DFT results

compound	symmetry	system	functional	remark	result
C13H9NO6	P-1	-	r2SCAN+rVV10 shifted to the HSE06 gap	-	Abbe value 5.5
Pd2IrRu	R3m, #160	-	r²SCAN	-	Ir-site Vzz 6.65 ×10²¹ V/m²; ηQ(Ir) 0.00
TaIrRhO6	P4_2nm, #102	-	r²SCAN	-	ηQ(Rh) 0.26; Ir-site Vzz -16.3 ×10²¹ V/m²; ηQ(Ir) 0.99; Ir quadrupolar coupling constant CQ (absolute value) 322 MHz; position of the highest-frequency peak in the iridium NQR spectrum 185 MHz
Au2MnF8	P-1, #2	-	r2SCAN+U+rVV10 shifted to the HSE06 gap	-	optical constant n at 589 nm 1.35
Ga2Co5Y2	R-3m, #166	-	r2SCAN with spin–orbit coupling	-	MCA constant -0.35 MJ/m³; MCA energy -0.059 meV per magnetic atom
AuPd6Rh	P4/mmm, #123	-	r2SCAN with spin–orbit coupling	-	MCA constant 1.17 MJ/m³; MCA energy 0.89 meV per magnetic atom; magnetocrystalline anisotropy field μ₀H_A 8.0 T; hardness parameter κ 3.28; theoretical maximum energy product 27 kJ/m³
niobium dioxide	P2_1/c, #14	-	r²SCAN	-	average Bader charge of Nb 2.47 e
LiSr3AuO6	R-3c	197Au Mössbauer spectrum	r²SCAN	-	quadrupole splitting ΔEQ of Au -0.14 mm/s; Au-site Vzz -1.32 ×10²¹ V/m²; ηQ(Au) 0.00
SnCuLa3S7	P6_3, #173	-	r2SCAN with spin–orbit coupling	-	Seebeck coefficient at zero doping and 900 K with 1/τ(E) ∝ DOS(E) -767 uV/K
Sn3TeSe8	R-3m, #166	tellurium self-interstitial, optimal growth conditions for forming the defect	r2SCAN+rVV10 with HSE06 band edges	further charges may be stable	energy of defect formation with the Fermi level at the gap centre 0.79 eV
Ca3TaO6	C2/m	-	HSE06	-	calculated energy band gap 0.13 eV
HoTlSe2	R-3m, #166	conduction electrons	HSE06	-	S (900 K, doping 1e+18 cm⁻³) -760 uV/K; S (900 K, doping 1e+19 cm⁻³) -561 uV/K; S (900 K, doping 1e+20 cm⁻³) -365 uV/K; S (900 K, doping 1e+21 cm⁻³) -180 uV/K
C26H28O4	P-1, #2	-	r2SCAN+rVV10 shifted to the HSE06 gap	-	calculated absorption onset energy minus bandgap 0.09 eV
Ga4As3N	P-43m, #215	Ga 2p3/2 photoelectron line	HSE06	-	binding energy relative to the Fermi level 1113.73 eV
AuPd3Yb2Si4	P-4m2, #115	-	r²SCAN	-	Au-site Vzz -0.95 ×10²¹ V/m²; ηQ(Au) 0.00; Au quadrupolar coupling constant CQ (absolute value) 12.6 MHz; position of the highest-frequency peak in the gold NQR spectrum 6.31 MHz
ZnIrCoNb	F-43m, #216	-	r2SCAN with spin–orbit coupling	-	MCA constant -0.44 MJ/m³; MCA energy -0.16 meV per magnetic atom